When Si substituting for Cu at the coincidence interface of Al-terminated θ-CuAl2(001) with N-terminated WC-type TaN(0001) (solute occupying the most open Cu site, one per 1.08 nm², surface cells matched 3:15, rotated by 15°, TaN strained 0.1% and -3.7%) is calculated with r²SCAN (remark: not checked against measurements; an idealized interface, with no sites tried inside the TaN), the solute segregation energy, referenced to a substitutional site in bulk CuAl2 (negative values favour segregation) is -0.21 eV. We ran RPBE on Mn substituting for Al at the coincidence interface of Al-terminated θ-CuAl2(001) with Ti(0001) (1.08 nm² of interface per solute atom, supercell with 3:15 surface cells, rotation angle 15°, in-plane strains in Ti of 0.1% and -3.6%) (remark: not checked against measurements; an idealized interface, with no sites tried inside the Ti; the partner has distorted; the interface was relaxed in a higher electronic state) and found that its minimum segregation energy over all sites, relative to a substitutional site in bulk CuAl2 (negative if bound) is -0.14 eV. When Ru-for-Al substitution at the coincidence-site-lattice interface of θ-CuAl2(001) (Al-terminated) and α-quartz SiO2(0001) (O-terminated) (substitution at the most compressed Al site, coverage one solute per 1.08 nm², 3 and 5 surface cells matched, relative rotation 15°, SiO2 strained 3.5% and -0.4%) is calculated with r²SCAN (remark: not checked against measurements; an idealized interface, with no sites tried inside the SiO2; the partner has distorted; a lower, rearranged form isn't counted; may depend strongly on the coverage), the solute segregation energy, referenced to a substitutional site in bulk CuAl2 (negative values favour segregation) is -0.72 eV. When Zn replacing Al at the coincident-site interface formed by Al-terminated θ-CuAl2(001) and TiN(001) (0.72 nm² of interface per solute atom, surface cell ratio 1:4, relative rotation 0°, residual TiN strain 0.3% / 0.3%) is calculated with GGA-PBEsol (remark: not checked against measurements; an idealized interface, with no sites tried inside the TiN), the minimum segregation energy over all sites, relative to a substitutional site in bulk CuAl2 (negative if bound) is 0.01 eV.